When NaLiCa4Sb2O2 [P-4m2, No. 115] is calculated with r2SCAN+rVV10, the volume is 21.7 A^3/atom.

We ran r2SCAN+rVV10 on Na3BiSe3 [I-43m, No. 217] and found that its B0 is 19 GPa.

We ran r2SCAN+U on Na5Cu3Ti4O12 [C2/m, No. 12] (remark: without LO-TO splitting) and found that its highest optical phonon frequency at Γ is 748 cm^-1.

We ran r2SCAN+rVV10 on HgIn4P5 [I-4, No. 82] and found that its E_f is -0.17 eV/atom.

When HfTaCoNiSi2 [R3m] (temperature: 300) is calculated with Boltzmann equation in r2SCAN, the r2SCAN direction-averaged lattice thermal conductivity κL at 300 K is 23.4 W/(m K), the lowest principal lattice thermal conductivity at 300 K from the phonon Boltzmann equation with r2SCAN force constants is 22.79 W/(m K), the r2SCAN Boltzmann-transport lattice thermal conductivity anisotropy (highest/lowest direction) at 300 K is 1.04, the average relative linewidth ⟨Γ/ω⟩ at 300 K from the r2SCAN phonon Boltzmann equation is 0.44 % and the fraction of the phonon thermal conductivity carried by interband tunneling at 300 K (r2SCAN BTE) is 0.27 %.

We ran DFT (r2SCAN) on the (110) surface of BaZn2O3 [Immm] and found that its surface energy per unit area is 0.89 J/m².

We ran r2SCAN+rVV10 on W2Si3As3Se4 [P-6, No. 174] and found that its E_f is -0.33 eV/atom.

When CsKTiMoN4 [Pca21, No. 29] (temperature: 300) is calculated with Boltzmann equation in PET-MAD, on a structure that the potential relaxed and DFT didn't, the mean lattice thermal conductivity κL at 300 K (BTE, machine learning potential) is 1.35 W/(m K), the largest eigenvalue of the κl tensor at 300 K (MLIP + BTE) is 1.38 W/(m K), the MLIP-BTE phonon thermal conductivity at 300 K, minimised over all directions is 1.31 W/(m K), the anisotropy factor κ_lat(max)/κ_lat(min) at T = 300 K from the BTE with MLIP force constants is 1.06, the average lattice thermal conductivity without isotope scattering at 300 K from the Boltzmann transport equation with a machine-learned interatomic potential is 1.35 W/(m K) and the mean frequency-normalised phonon linewidth at 300 K from MLIP-based Boltzmann transport is 5.32 %.

We ran r2SCAN+rVV10 on ZnSeO4 [I-4] and found that its volume is 15.9 A^3/atom.

When Be6GeO8 [I-42m, No. 121] (temperature: 300) is calculated with DFT (r2SCAN), the c-axis lattice thermal conductivity at 300 K from the Boltzmann transport equation with r2SCAN is 55.34 W/(m K) and the increase in κL from natural abundance to isotopically pure at 300 K in r2SCAN is 5.5 %.

We ran DFT (r2SCAN) on MgWC2 [R-3m, No. 166] and found that its modulus of rigidity (G) is 147 GPa and its Young's modulus is 360 GPa.

We ran DFT (r2SCAN) on SrGeO3 [Pm-3m, No. 221] and found that its high-frequency dielectric constant ε∞ (r2SCAN) is 4.28.